* Si_Al point defect close to the interface of amorphous Al2O3 on amorphous SiO2, interface 2, depth 0.1 Å into a-Al2O3, 4 oxygen neighbors: HISS (remark: one site in one model; a metastable level in HSE06; the glass itself may hold the carrier; the same calculation in HSE06 missed its lab check) (+1/0) charge transition level above the a-Al2O3 VBM 6.43 eV